First-principles data

PBE0-D3(BJ) on r2SCAN+rVV10 geometries predicts that the reaction Al-O + HBr → Al-Br + H-O of one molecule with one Al-O bond in amorphous Al3O3N (at one 1.95 Å bond picked for a low transition state, with the attacked Al bonded to 4 O and 1 N, and the leaving O to 3 Al at angles of 109° and 138° to the bond) (remark: a learned potential made the glass) has a computed gap of the cell at Γ (before the molecule comes) of 5.35 eV.

PBE0-D3(BJ) on r2SCAN+rVV10 geometries predicts that the reaction Si-N + HCl → Si-Cl + H-N of one molecule with one Si-N bond in Si2N2O glass (single bond of length 1.73 Å chosen for a low saddle-point energy, nearest neighbours 1 O and 3 N for the attacked Si and 3 Si for the leaving N, angles to the bond at the latter 93° and 156°) (remark: a learned potential made the glass) has a computed gap of the cell at Γ (before the molecule comes) of 4.96 eV and a computed gap of the cell at Γ (with the molecule beside it, before it reacts) of 4.94 eV.

PBE0-D3(BJ) on r2SCAN+rVV10 geometries gives the reaction B-O + HCl → B-Cl + H-O of one molecule with one B-O bond in borosilicate glass with an atomic ratio B:Si = 4:15 (modeled as Si30B8O72) (for one 1.37 Å bond taken as typical, with O (linking 1 B and 1 Si at 131°) displaced from the attacked B (3-fold coordinated by O)) (remark: the glass is a bond-switching model) a computed gap of the cell at Γ (before the molecule comes) of 8.24 eV, a computed gap of the cell at Γ (with the molecule beside it, before it reacts) of 8.01 eV and a computed gap of the cell at Γ (in the product) of 8.04 eV.

PBE0-D3(BJ) on r2SCAN+rVV10 geometries gives the reaction Si-O + NH3 → Si-NH2 + H-O of one molecule with one Si-O bond in SiOₓ glass (x = 1.5, simulated as Si44O66) (attack on Si bonded to 3 O and 1 Si at one representative 1.62 Å bond, leaving O bonded to 2 Si, 150° bond angle at that O) (remark: the glass is a bond-switching model) a computed gap of the cell at Γ (before the molecule comes) of 4.65 eV, a computed gap of the cell at Γ (with the molecule beside it, before it reacts) of 4.67 eV, a computed gap of the cell at Γ (at the transition state) of 4.70 eV and a computed gap of the cell at Γ (in the product) of 4.70 eV.

PBE0-D3(BJ) on r2SCAN+rVV10 geometries predicts that the reaction Al-O + HCl → Al-Cl + H-O of one molecule with one Al-O bond in Zr2Al2O7 glass (for a representative 1.81 Å bond between the Al under attack (bound to 5 O) and the leaving-group O (bound to 1 Al and 2 Zr, at 101° and 125° to the bond)) (remark: a learned potential made the glass) has a computed gap of the cell at Γ (before the molecule comes) of 5.81 eV.

PBE0-D3(BJ) on r2SCAN+rVV10 geometries predicts that the reaction Ta-N + NH3 → Ta-NH2 + H-N of one molecule with one Ta-N bond in Ta3N5 glass (one typical site: 2.04 Å bond, attacked Ta with 6 N neighbors, leaving N with 4 Ta neighbors, angles to the bond 99°, 112° and 127°) (remark: a learned potential made the glass) has a computed gap of the cell at Γ (before the molecule comes) of 2.97 eV and a computed gap of the cell at Γ (with the molecule beside it, before it reacts) of 2.92 eV.

PBE0-D3(BJ) on r2SCAN+rVV10 geometries gives the reaction Te-O + HF → Te-F + H-O of one molecule with one Te-O bond in TeO2 glass (one representative site, d(Te–O) = 1.91 Å, ∠Te–O–Te = 131°, attacked Te bound to 3 O, leaving O to 2 Te) (remark: a learned potential made the glass; the molecule splits at another bond first; the attacked bond doesn't fully break) a computed gap of the cell at Γ (in the product) of 4.67 eV.

PBE0-D3(BJ) on r2SCAN+rVV10 geometries gives the reaction Ti-O + H2S → Ti-SH + H-O of one molecule with one Ti-O bond in TiO2 glass (one representative bond, d(Ti–O) = 1.96 Å, forming ∠Ti–O–Ti = 99° and 102°, attacked Ti bound to 6 O, leaving O to 3 Ti) (remark: a learned potential made the glass; the attacked bond doesn't fully break) a computed gap of the cell at Γ (at the transition state) of 3.82 eV and a computed gap of the cell at Γ (in the product) of 3.84 eV.

PBE0-D3(BJ) on r2SCAN+rVV10 geometries gives the reaction Al-O + NH3 → Al-NH2 + H-O of one molecule with one Al-O bond in LaAlO3 glass (at one 1.78 Å bond picked for a low transition state and for a low product, with the attacked Al bonded to 4 O, and the leaving O to 3 Al and 1 La at angles of 91°, 92° and 175° to the bond) (remark: a learned potential made the glass) a computed gap of the cell at Γ (before the molecule comes) of 6.04 eV, a computed gap of the cell at Γ (with the molecule beside it, before it reacts) of 6.07 eV, a computed gap of the cell at Γ (at the transition state) of 6.12 eV and a computed gap of the cell at Γ (in the product) of 6.11 eV.

PBE0-D3(BJ) on r2SCAN+rVV10 geometries gives the reaction Sn-O + H2O → Sn-OH + H-O of one molecule with one Sn-O bond in ZnSnO3 glass (one site chosen for a low-lying TS, bond length 2.15 Å, attacked Sn neighbors: 6 O, leaving O neighbors: 2 Sn + 1 Zn, angles to the bond: 102°, 103°) (remark: a learned potential made the glass; the attacked bond doesn't fully break) a computed gap of the cell at Γ (at the transition state) of 3.28 eV and a computed gap of the cell at Γ (in the product) of 3.26 eV.

PBE0-D3(BJ) on r2SCAN+rVV10 geometries predicts that the reaction Ga-O + H2O → Ga-OH + H-O of one molecule with one Ga-O bond in InGaZnO4 glass (at one 2.13 Å bond picked for a low transition state, with the attacked Ga bonded to 5 O, and the leaving O to 2 Zn, 1 In and 1 Ga at angles of 93°, 121° and 129° to the bond) (remark: a learned potential made the glass; the molecule falls apart with no barrier) has a computed gap of the cell at Γ (in the product) of 3.27 eV.

PBE0-D3(BJ) on r2SCAN+rVV10 geometries gives the reaction Ge-Se + HF → Ge-F + H-Se of one molecule with one Ge-Se bond in amorphous GeSe (at one 2.55 Å bond picked for a low transition state, with the attacked Ge bonded to 2 Se, and the leaving Se to 2 Ge at an angle of 107° to the bond) (remark: a learned potential made the glass; the attacked bond doesn't fully break) a computed gap of the cell at Γ (at the transition state) of 1.91 eV and a computed gap of the cell at Γ (in the product) of 1.89 eV.